crystal; system; theory; remark; σ_peak of the O K-edge absorption (single peak) [Mb]
amorphous InGaZnO4 of low density (5.53 g/cm³); O atom (neighbours Ga at 1.84 Å (which has 4 O), In at 2.09 Å (5 O), In at 2.10 Å (4 O)), defect-free, quenched sample 3, 1 eV broadening, energy scale calibrated to ZnO's measured peak; LAK with a full core hole on r2SCAN geometries; "not checked against measurements; a learned potential made the glass"; 1.20